| formula | system | theory | remark | thermodynamic threshold energy at 0 K [eV] |
|---|---|---|---|---|
| gas-phase ion-pair formation e⁻ + Mo(EtCp)(CO)2(NO) → Mo(CO)2(NO)⁺ + EtCp⁻ + e⁻ | - | r2SCAN-D4//ωB97X-D3(BJ) | not checked against measurements | 10.12 |
| the gas-phase dissociative ionization e⁻ + SeCl2 → SeCl⁺ + Cl + 2 e⁻ | - | CCSD(T)//ωB97X-D3(BJ) | not checked against measurements | 11.76 |
| gas-phase ion-pair formation e⁻ + ZrEtCl → ZrEt⁺ (rearranged) + Cl⁻ + e⁻ | - | B2GP-PLYP-D3(BJ)//ωB97X-D3(BJ) | not checked against measurements; a ground state's spin is unsure | 7.59 |
| reaction Si2H5Cl(g) + e⁻ → SiH2ClSiH2⁻(g) + H(g) | parent molecule: chlorodisilane | PBE0-D3(BJ)//ωB97X-D3(BJ) | not checked against measurements | 1.45 |
| gas-phase dissociative electron attachment e⁻ + MoCp2F2 → MoCp2F⁻ + F | - | r2SCAN-D4//ωB97X-D3(BJ) | not checked against measurements | 3.35 |
| W(C6H6)⁻ + C6H6 channel of dissociative attachment to W(C6H6)2 in the gas phase | - | B2GP-PLYP-D3(BJ)//ωB97X-D3(BJ) | not checked against measurements; a ground state's spin is unsure | 3.47 |
| gas-phase dissociative ionization e⁻ + AlMe(tBu) → AlMe⁺ + tBu + 2 e⁻ | - | r2SCAN-D4//ωB97X-D3(BJ) | not checked against measurements | 8.93 |
| the gas-phase dissociative ionization e⁻ + InCl(OH2) → In(OH2) + Cl⁺ + 2 e⁻ | - | B2GP-PLYP-D3(BJ)//ωB97X-D3(BJ) | not checked against measurements | 17.51 |
| gas-phase dissociative ionization e⁻ + BH2Ph → BHPh⁺ + H + 2 e⁻ | - | CCSD(T)//ωB97X-D3(BJ) | not checked against measurements | 11.01 |
| gas-phase dissociative ionization e⁻ + CuCl(SMe2) → CuCl⁺ + Me2S + 2 e⁻ | - | CCSD(T)//ωB97X-D3(BJ) | not checked against measurements | 12.06 |
| the gas-phase ion-pair formation e⁻ + CH2FCF2 → CF2⁻ + CH2F⁺ + e⁻ | parent molecule: 1,1,2-trifluoroethyl radical | r2SCAN-D4//ωB97X-D3(BJ) | not checked against measurements | 11.39 |
| gas-phase dissociative electron attachment e⁻ + Ta(NtBu)(OH)3 → Ta(OH)3 + NtBu⁻ | - | ωB97M-V//ωB97X-D3(BJ) | not checked against measurements | 5.47 |
| dissociative (e,2e) reaction of gas-phase SiCl2(NCO) leading to neutral SiCl(NCO) and the Cl⁺ ion | - | CCSD(T)//ωB97X-D3(BJ) | not checked against measurements | 15.72 |
| gas-phase dissociative electron attachment e⁻ + GeH(OMe)3 → Ge(OMe)3⁻ + H | - | r2SCAN-D4//ωB97X-D3(BJ) | not checked against measurements | 0.86 |
| gas-phase DI process e⁻ + Nb(SH)4 → 2e⁻ + Nb(SH)3⁺ + SH | - | PBE0-D3(BJ)//ωB97X-D3(BJ) | not checked against measurements | 10.85 |
| gas-phase ion-pair formation e⁻ + Hguan → guan⁺ (rearranged) + H⁻ + e⁻ | parent molecule: N,N'-diisopropyl-N'',N''-dimethylguanidine, guan: the neutral radical of the N,N'-diisopropyl-2-dimethylamidoguanidinato ligand | ωB97M-V//ωB97X-D3(BJ) | not checked against measurements | 8.80 |
| gas-phase dissociative ionization e⁻ + FeCp(NH2) → FeCp + NH2⁺ + 2 e⁻ | - | r2SCAN-D4//ωB97X-D3(BJ) | not checked against measurements; a ground state's spin is unsure | 14.61 |
| the gas-phase dissociative electron attachment e⁻ + GeHMeCl2 → GeHCl2 + CH3⁻ | - | ωB97M-V//ωB97X-D3(BJ) | not checked against measurements | 3.31 |
| formation of the CBr2I⁺/Br⁻ ion pair in electron collisions with free CBr3I molecules | - | PBE0-D3(BJ)//ωB97X-D3(BJ) | not checked against measurements | 6.57 |
| the gas-phase ion-pair formation e⁻ + RhH(PF3) → Rh(PF3)⁺ + H⁻ + e⁻ | - | CCSD(T)//ωB97X-D3(BJ) | not checked against measurements | 10.02 |
| dissociative (e,2e) reaction of gas-phase RuI2 leading to neutral RuI and the I⁺ ion | - | B2GP-PLYP-D3(BJ)//ωB97X-D3(BJ) | not checked against measurements; includes a large, rough spin-orbit shift | 12.99 |
| gas-phase dissociative electron attachment e⁻ + MoO2Cl(OEt) → MoO2(OEt)⁻ + Cl | - | CCSD(T)//ωB97X-D3(BJ) | not checked against measurements; some of this molecule's thresholds have a large triples correction | 2.41 |
| formation of the MgBr⁺/Br⁻ ion pair in electron collisions with free MgBr2 molecules | - | r2SCAN-D4//ωB97X-D3(BJ) | not checked against measurements | 8.45 |
| gas-phase electron-impact dissociative ionization MnO(OH) + e⁻ → OH⁺ + MnO + 2e⁻ | - | ωB97M-V//ωB97X-D3(BJ) | not checked against measurements; spin-contaminated | 16.72 |
| gas-phase dissociative ionization e⁻ + tBuCOOH → tBu⁺ + HOCO + 2 e⁻ | parent molecule: pivalic acid | CCSD(T)//ωB97X-D3(BJ) | - | 10.71 |
| gas-phase electron-impact dissociative ionization Ti(NCO)4 + e⁻ → NCO⁺ + Ti(NCO)3 + 2e⁻ | - | r2SCAN-D4//ωB97X-D3(BJ) | not checked against measurements | 16.09 |
| reaction CrS3(g) + e⁻ → CrS2⁻(g) + S(g) | - | CCSD(T)//ωB97X-D3(BJ) | not checked against measurements; some of this molecule's thresholds have a large triples correction | 0.00 |
| polar dissociation of an isolated SnH2(OH2) molecule to SnH2⁻ and H2O⁺ by electron impact | - | CCSD(T)//ωB97X-D3(BJ) | not checked against measurements | 11.82 |
| the gas-phase ion-pair formation e⁻ + IrFCl → IrCl⁺ + F⁻ + e⁻ | - | CCSD(T)//ωB97X-D3(BJ) | not checked against measurements | 10.37 |
| the gas-phase dissociative ionization e⁻ + Mo(NMe2)2 → Mo(NMe2)⁺ + NMe2 + 2 e⁻ | - | B2GP-PLYP-D3(BJ)//ωB97X-D3(BJ) | not checked against measurements | 9.46 |
| the gas-phase dissociative electron attachment e⁻ + GaBr3(NHMe2) → GaBr2(NHMe2)⁻ + Br | - | B2GP-PLYP-D3(BJ)//ωB97X-D3(BJ) | not checked against measurements | 1.58 |
| reaction ZrCl3I(g) + e⁻ → ZrCl2I⁻(g) + Cl(g) | - | B2GP-PLYP-D3(BJ)//ωB97X-D3(BJ) | not checked against measurements; a ground state's spin is unsure | 3.48 |